DFT (PBE) run on rutile TaO2 (P42/mnm), +0.5% biaxial strain in the (001) plane finished: density of states within about 0.2 eV of the Fermi level = 0.396 states/eV per atom, energy relative to the unstrained cell = 0.711 meV/atom, mean in-plane stress, positive in tension = 2.099 GPa
r²SCAN+rVV10 run on Ba2Au2CS (P-6m2), on the lattice of Ba2Ag2CS finished: density of states within about 0.2 eV of the Fermi level = 0.171 states/eV per atom
DFT (PBEsol) run on trigonal MnFeNi (P3m1), +3.6% [0001]/[11̄00] shear strain finished: density of states within about 0.2 eV of the Fermi level = 1.278 states/eV per atom, mean Fermi velocity = 2.797 10⁵ m/s, energy relative to the unstrained cell = 5.036 meV/atom, shear stress = 4.476 GPa
r2SCAN meta-GGA run on MoN (P63/mmc) finished: density of states within about 0.2 eV of the Fermi level = 0.367 states/eV per atom
SCAN run on tetragonal NiCuAl (I4mm), (100)-plane biaxial strain: +2% finished: density of states within about 0.2 eV of the Fermi level = 0.445 states/eV per atom, mean Fermi velocity = 6.349 10⁵ m/s
DFT-LDA run on hexagonal NbWS₄ (P6̄m2) finished: density of states within about 0.2 eV of the Fermi level = 0.410 states/eV per atom
WC run on ZrSeTe, sheet finished: density of states within about 0.2 eV of the Fermi level = 0.247 states/eV per atom
DFT (PBE) run on orthorhombic Ge₇C (Amm2) finished: density of states within about 0.2 eV of the Fermi level = 0.144 states/eV per atom
DFT-LDA run on cubic TiTaRu₂ (Fm3̄m) (remark: doubtful) finished: density of states within about 0.2 eV of the Fermi level = 0.842 states/eV per atom
DFT (PBEsol) run on cubic EuAu₃ (Fm3̄m) (remark: doubtful) finished: density of states within about 0.2 eV of the Fermi level = 1.201 states/eV per atom, spin polarisation near the Fermi level = 77.78 %
DFT (PBEsol) run on tetragonal TiHfCN (P4/mmm), +2% (001) biaxial strain, out-of-plane dimension fixed finished: density of states within about 0.2 eV of the Fermi level = 0.321 states/eV per atom, mean Fermi velocity = 6.282 10⁵ m/s
rev-vdW-DF2 run on GeZnSeTe (P-6m2) (remark: doubtful) finished: density of states within about 0.2 eV of the Fermi level = 0.141 states/eV per atom